Simulation summary

At the RPBE//r²SCAN+rVV10 level, the reaction HF(g) → F(surface) + 1/2 H2(g) on Ru(101̄0) + 6.5 F/nm² (adsorbed on the bare surface) (0.92 nm² slab cell) (remark: r2SCAN+rVV10 missed its lab check; its electronic state is in doubt; r2SCAN+rVV10's magnetism here may be an artefact) shows a ΔEr averaged over coverage from 0 to this value of -0.22 eV.
At the r²SCAN+rVV10 level, the band of the antisymmetric C-H stretch of CH3 bonded to Si (4 modes per cell) at the reacting site after the step O-H* + SiMe3(OEt) → O-SiMe2(OEt)* + CH4 on OH-terminated amorphous SiO₂ (4.1 OH nm⁻²) (1.5 nm² per periodic cell) (remark: not checked against measurements; one small patch, and a learned potential made the glass; the product may have lower forms) shows a surface-normal component of the infrared intensity per cell of 3.3 km/mol.
At the harmonic transition-state theory on optB88-vdW//rev-vdW-DF2 level, the dissociation of adsorbed H₂ into 2 adsorbed H on Al/Ir-terminated IrAl(110) precovered with N(CH₃)₂ at 2.9 per nm² (slab cell with a surface area of 1.02 nm²) (remark: the same calculation in rev-vdW-DF2 missed its lab check on clean surfaces' barriers; the saddle is mainly another motion than the bond's breaking) shows a log10 k_fwd (s⁻¹) at 200 °C of 9.2, a log10 k_fwd (s⁻¹) at 300 °C of 9.7, a log10 k_fwd (s⁻¹) at 400 °C of 10.0, a 300 °C reverse rate constant per site at unit coverages, log10(k/s⁻¹) of 0.8 and a log10(reaction probability per collision from the gas) at 300 °C, site blocking by the layer ignored of -1.9.
At the harmonic transition-state theory on RPBE//rev-vdW-DF2 level, the reaction SiCl* → Cl* + Si* on Ni-terminated δ-Ni2Si(100) (axes b < a < c) precovered with 15.3 Si per nm² (1.05 nm² cell) (remark: the surface itself rearranges; the barrier may be too high, as the path starts above the reactants' lowest state) shows a log10 k_fwd (s⁻¹) at 200 °C of 3.4, a log10 k_fwd (s⁻¹) at 300 °C of 5.1 and a log10 k_fwd (s⁻¹) at 400 °C of 6.3.
According to HSE06, an O vacancy near the interface of HfO2/SiO2 on Si(001) (model 2) (0.1 Å into the amorphous SiO2 from interface 3, the second interface of SiO2 with HfO2, at a site bonded to 1 Hf + 1 Si, Fermi level at the VBM of Si, against O2 molecules) (remark: one site in one model; not checked against measurements) has an E_f (q = 0) of 5.72 eV.
According to rev-vdW-DF2, the reaction CH2NH2* → CH2NH* + H* on Al-terminated Ni2Al3(10-11) has a N-H bond length in the transition state (breaking bond) of 1.60 Å, a modulus of the imaginary harmonic frequency of the transition structure on a rigid slab of 1172 1/cm, a Bader charge on the adsorbate in the transition state (net) of -1.59 e and a zero-point energy correction to the forward activation energy of -0.24 eV.
At the DD-PBE0 on HSE06 geometries level, N on O's site next to Nb on Hf's site in monoclinic HfO2 [P21/c] (charge +1, spin 1/2, on the O site with 3 Hf at a mean 2.08 Å, about C1 symmetry, nucleus: O with 3 Hf at 2.04 to 2.13 Å, 2.79 Å from the atom with the most spin) (remark: this charge is never the stable one; the sign means little, as η is near 1) shows a ¹⁷O quadrupolar coupling constant CQ of 0.61 MHz.
According to HSE06-D3(BJ)//r²SCAN+rVV10, the reaction TiCl4 → TiCl3* + Cl* (dissociative adsorption) on bare GaAs(110) (1.35 nm² cell) (remark: not checked against measurements) has a binding energy before reaction (negative if bound) of -1.25 eV and an energy of the product relative to the separated reactants of -1.42 eV.
At the r²SCAN+rVV10 level, an N atom (bonded to 2 C and Si, and to Ta of the surface) of intact adsorbed SiMe3(NMe2) on amorphous Ta2O5 with 4.7 OH per nm² (coverage 0.79 per nm²) (remark: one small patch, and a learned potential made the glass; the surface is metastable, as it has a lower form; at best metastable, as a reacted form is lower) shows a N–C bond length of 1.49 Å, a N–Si bond length of 1.81 Å, a length of the N-Ta bond to the substrate of 2.60 Å and a vertical position with respect to the top non-H surface atom prior to adsorption of -1.5 Å.
At the r2SCAN level, an extra C atom in amorphous Ta2N (in one cell, at the highest saddle of the easiest endless path, with nearby atoms Ta 2.00, Ta 2.03, Ta 2.18, Ta 2.42 Å away, without zero-point energy) (remark: not checked against measurements; a most stable site has a host atom moved to another place, and a lower one may have been missed; an unconverged hop may be higher; for H in metallic glasses such barriers are mostly above the measured ones; a learned potential made the glass) shows an activation energy for diffusion of 3.16 eV.
At the optB86b-vdW on r²SCAN geometries level, vacancy-mediated migration of Au in niobium nitride (NbN) [P6̄m2] (replacing nitrogen, with a nitrogen-site vacancy as its partner) (remark: not checked against measurements; the host rearranges differently round the pair and the lone vacancy) shows a vacancy–solute binding energy, positive for attraction of 0.94 eV.
According to PBEsol, F diffusion along the Σ7 (321)[-111] symmetric tilt grain boundary in bcc W (remark: the same calculation in r2SCAN missed its lab check) has an excess energy of F on a substitutional site over the most favorable F configuration there of 0.99 eV and an energy difference between interstitial F and the most stable state of F there of 0.00 eV.
According to r2SCAN, an In atom (bonded to 6 O; 3.25 Å from the defect) at an O vacancy holding two H (charge 0; as two H on metals; the missing O was bonded to 3 In; nearest metals In at 1.9 Å, In at 2.3 Å, In at 2.4 Å, Zn at 3.2 Å and Zn at 3.3 Å) in a-In-Zn-O (cation ratio In:Zn = 1:1) (remark: not checked against measurements; a learned potential made the glass; includes a lasting rearrangement of the glass; with the core hole its sign may differ) has an initial-state In 1s core-level binding energy shift relative to the In average in the defect-free film of -0.52 eV and an initial-state In 1s core-level binding energy shift relative to the same atom in the defect-free structure of -0.23 eV.
According to r2SCAN, an O atom (bonded to 1 In, 1 Ga and 2 Zn; 3.33 Å from the defect) at an O vacancy with one H 6.8 Å away (charge +1; as H on metal; the missing O was bonded to 2 In, 1 Ga and 1 Zn; the metals nearest to the vacant site are Zn at 1.9 Å, In at 1.9 Å, Ga at 2.3 Å, In at 2.5 Å and In at 3.4 Å) in non-crystalline In–Ga–Zn oxide with [In]:[Ga]:[Zn] = 3:2:1 (remark: not checked against measurements; a learned potential made the glass; includes a lasting rearrangement of the glass; without the cell's charged background, about 0.2 eV higher per unit of positive charge; with the core hole its sign may differ) has an initial-state O 1s core-level binding energy shift relative to the O average in the defect-free film of -0.34 eV and an initial-state O 1s core-level binding energy shift relative to the same atom in the defect-free structure of -0.32 eV.
According to transition-state theory with Eckart tunneling on PBE0-D3(BJ)//ωB97X-D3(BJ), the gas-phase protolysis AlH(CH3CH(CH3)O)(CH3) + H2 → AlH2(CH3CH(CH3)O) + CH4 (remark: the same calculation in ωB97M-V missed its lab check on rates) has a log10 rate constant (cm3 molecule-1 s-1, 100 °C, high-P limit) of -27.6, a log10 rate constant (cm3 molecule-1 s-1, 200 °C, high-P limit) of -24.4, a log10 rate constant (cm3 molecule-1 s-1, 300 °C, high-P limit) of -22.3 and a log10 rate constant (cm3 molecule-1 s-1, 400 °C, high-P limit) of -20.7.
At the RPBE//r²SCAN+rVV10 level, the reaction Co(HCOO)2* → Co(HCOO)2(g) at the added Co atom (originally bonded to 3 Co) on Co(0001) carrying one adatom (1.31 nm² slab cell) (remark: not checked against measurements; a state may be metastable; its electronic state is in doubt) shows an energy change on desorption of the etch product of 1.64 eV.